Simulation summary

polar orthorhombic (Pca21) ZrO2 with Y on 6.25% of the cation sites and H on 3.12% of the anion sites, stress-free, one quasi-random Zr30Y2O62H2 cell; r2SCAN (remark: not checked against measurements); tr(ε_∞)/3: 4.98
monoclinic HfO₂ (P21/c) alloyed with Al and W at 6.25% and 3.12% of the metal sites, respectively, fully relaxed Hf₂₉Al₂WO₆₄ supercell, one special quasi-random structure; PBEsol (remark: not checked against measurements); tr(ε_∞)/3: 4.97